First-principles data

Neutral F in an interstitial position in alpha-diboron trioxide (space group P3₁21, #152) (45 atoms/cell) was studied in DFT-r2SCAN, where its cell spin magnetic moment equals 1 Bohr magnetons and its maximum site-projected spin moment equals 0.509 Bohr magnetons.
P substituting for O (site 1 of 2) in Rh2O3 (space group Pbcn) (1 in 24) was studied in r²SCAN0, where its cell spin magnetic moment equals 1 Bohr magnetons and its maximum site-projected spin moment equals 0.171 Bohr magnetons.
A P atom occupying an O lattice site (next to 6 Ba) in rhombohedral barium nickel oxide (Ba₃NiO₄) (space group R3̄c, #167) (1/16 substitution) was studied in r²SCAN+rVV10, where its cell spin magnetic moment equals 9 Bohr magnetons and its maximum site-projected spin moment equals 1.463 Bohr magnetons.
A S atom occupying an O lattice site (site 2 of 2) in triclinic KH₄MnO₂Cl₃ (space group P1̄, #2) (1/8 substitution) was studied in DFT-r2SCAN, where its cell spin magnetic moment equals 20 Bohr magnetons and its maximum site-projected spin moment equals 4.423 Bohr magnetons.
A Cd atom occupying a vanadium lattice site in spinel Mg₂VO₄ (1/4 substitution) was studied in DFT-HSE06, where its cell spin magnetic moment equals 1 Bohr magnetons and its maximum site-projected spin moment equals 0.920 Bohr magnetons.
A neutral missing Ge atom (site 2 of 3) in BaSi2-type strontium digermanide (24 atoms/cell) was studied in DFT (LDA), where its cell spin magnetic moment equals 0.002 Bohr magnetons and its maximum site-projected spin moment equals 0.000 Bohr magnetons.
An Y atom occupying a Ti lattice site in ilmenite-type zinc metatitanate (space group R3̄, #148) (1/8 substitution) was studied in BEEF-vdW, where its cell spin magnetic moment equals 0.986 Bohr magnetons and its maximum site-projected spin moment equals 0.071 Bohr magnetons.
An As atom occupying an O lattice site in B1 strontium monoxide (1/16 substitution) was studied in DSH (remark: doubtful), where its cell spin magnetic moment equals 1 Bohr magnetons.
A Na atom occupying a Sr lattice site (3-fold site) in hexagonal Sr₇H₁₂Cl₂ (space group P6̄, #174) (1/14 substitution) was studied in DFT-r2SCAN, where its cell spin magnetic moment equals 0.997 Bohr magnetons and its maximum site-projected spin moment equals 0.026 Bohr magnetons.
A neutral O vacancy (site 1 of 3) in La2MnNiO6 (space group P21/c) (40-atom cell) was studied in DFT-PBEsol, where its cell spin magnetic moment equals 20 Bohr magnetons and its maximum site-projected spin moment equals 3.025 Bohr magnetons.
Neutral vanadium on the Li site (site 5 of 5) in β-trilithium hexafluorovanadate (60 atoms/cell) was studied in DFT-PBEsol, where its cell spin magnetic moment equals 16 Bohr magnetons and its maximum site-projected spin moment equals 2.047 Bohr magnetons.
Mo substituting for Ge in GeSb2Te4 (space group R3m) (1 in 4) was studied in DFT (LDA) (remark: doubtful: the moment doesn't fit the electron count, so bands are partly filled on this k-mesh), where its cell spin magnetic moment equals 2.239 Bohr magnetons and its maximum site-projected spin moment equals 2.049 Bohr magnetons.